First-principles data

Task: estimate the optB86b-vdW on r2SCAN geometries result for niobium-site scandium in Nb<sub>4</sub>N<sub>3</sub> (I4/mmm, #139) (the lowest of the inequivalent sites, rich limits set by the pure elements or spontaneous vacancies, ignoring other compounds) (remark: not checked against measurements).
Answer: solution energy (Nb-rich, Sc from bulk Sc) -1.63 eV and solution energy (N-rich, Sc from bulk Sc) -3.64 eV